Computed values

crystal  symmetry  system  experiment  theory  remark  result
Ba3TaO6  C2/m  -  -  TPSS  -  density of states within about 0.2 eV of the Fermi level 1.122 states/eV per atom
PdAg2Te  Cmcm  -  -  optPBE-vdW  -  density of states within about 0.2 eV of the Fermi level 0.121 states/eV per atom
SrY4Se5  R-3m  +2.25% shear strain between [0001] and [1-100]  -  r2SCAN  -  density of states within about 0.2 eV of the Fermi level 0.378 states/eV per atom; energy relative to the unstrained cell 2.385 meV/atom; shear stress 1.362 GPa
NiCuAl4  C2/m  -  -  HSE06  -  density of states within about 0.2 eV of the Fermi level 0.315 states/eV per atom
Ca2PdRh3Ge2P2  C2  -  -  r2SCAN  -  density of states within about 0.2 eV of the Fermi level 0.518 states/eV per atom
Si7C  Pm  10 GPa  -  HSE06  -  density of states within about 0.2 eV of the Fermi level 0.032 states/eV per atom
TiTa6Nb2  P-3m1  -  -  PBEsol  -  density of states within about 0.2 eV of the Fermi level 1.391 states/eV per atom
HfMn2Sb2  I4/mmm  -  -  rSCAN  -  density of states within about 0.2 eV of the Fermi level 0.541 states/eV per atom; spin polarisation near the Fermi level -14.16 %; largest spin moment on one atom 3.567 μB
TiCo7  P-6m2  -  -  MS-B86bl  doubtful  density of states within about 0.2 eV of the Fermi level 0.971 states/eV per atom; spin polarisation near the Fermi level -64.16 %; largest spin moment on one atom 1.752 μB
Ti5Au  C2/m  -  -  HSE06  -  density of states within about 0.2 eV of the Fermi level 1.034 states/eV per atom
ErMg2La  Fm-3m  -  -  PBEsol  doubtful: the run may have ended in a false, metastable or unconverged electronic or spin state  density of states within about 0.2 eV of the Fermi level 5.420 states/eV per atom; mean Fermi velocity 0.640 10⁵ m/s; spin polarisation near the Fermi level -79.71 %
Ti4N3SO  Cm  +0.8% biaxial strain in the (001) plane  -  PBEsol  -  density of states within about 0.2 eV of the Fermi level 0.406 states/eV per atom; energy relative to the unstrained cell 1.786 meV/atom; mean in-plane stress, positive in tension 3.256 GPa
ZrTiVN3  P3m1  +0.8% biaxial strain in the (0001) plane  -  PBEsol  -  density of states within about 0.2 eV of the Fermi level 0.522 states/eV per atom; energy relative to the unstrained cell 1.756 meV/atom; mean in-plane stress, positive in tension 3.751 GPa
MoAs2 (molybdenum diarsenide)  Cmc21  12 GPa  -  AM05  -  density of states within about 0.2 eV of the Fermi level 0.181 states/eV per atom
UAsSe  I4/mmm  -  UAsSe (ZrSiS type, P4/nmm): ordered moment 1.5 μB (for U)  PBEsol+SOC  -  density of states within about 0.2 eV of the Fermi level 1.503 states/eV per atom; largest spin moment on one atom 1.558 μB; largest orbital moment on one atom, in size 2.150 μB
Pb2CGe  R3m  under uniaxial strain of -0.75% in the [0001] direction  -  PBEsol  -  density of states within about 0.2 eV of the Fermi level 0.242 states/eV per atom; mean Fermi velocity 5.613 10⁵ m/s; energy relative to the unstrained cell 0.366 meV/atom; uniaxial stress, positive in tension -0.685 GPa
MoPSb  Cmc21  biaxial ε_∥ = -0.8%, (100) plane  -  LDA  -  density of states within about 0.2 eV of the Fermi level 0.239 states/eV per atom
Ti2CoNiSi2  R3m  biaxial ε_∥ = +2%, (0001) plane  -  TM  doubtful: the average over energy may be far from the value at the Fermi level itself, and can even change the other way  density of states within about 0.2 eV of the Fermi level 0.689 states/eV per atom
LaAuAg  I4mm  -  -  HSE06  -  density of states within about 0.2 eV of the Fermi level 0.393 states/eV per atom; mean Fermi velocity 7.196 10⁵ m/s
L12 TiCo3  Pm-3m  under uniaxial strain of +1.6% in the [111] direction  -  SOGGA11  -  density of states within about 0.2 eV of the Fermi level 1.312 states/eV per atom; mean Fermi velocity 2.115 10⁵ m/s; spin polarisation near the Fermi level -69.77 %; largest spin moment on one atom 1.078 μB; energy relative to the unstrained cell 2.215 meV/atom; uniaxial stress, positive in tension 4.104 GPa
Zr3Ni  Pm-3n  -  -  r2SCAN  -  density of states within about 0.2 eV of the Fermi level 1.204 states/eV per atom; elastic constant C11 169.2 GPa; elastic constant C12 84.70 GPa; elastic constant C44 -17.40 GPa
BaPd2O3  Cmmm  -  -  PBEsol  -  density of states within about 0.2 eV of the Fermi level 0.546 states/eV per atom
Ga4N2PSb  Cm  -  -  vdW-DF-cx  -  density of states within about 0.2 eV of the Fermi level 0.140 states/eV per atom
Mg5Lu  P4/mmm  -  -  optPBE-vdW  -  density of states within about 0.2 eV of the Fermi level 0.486 states/eV per atom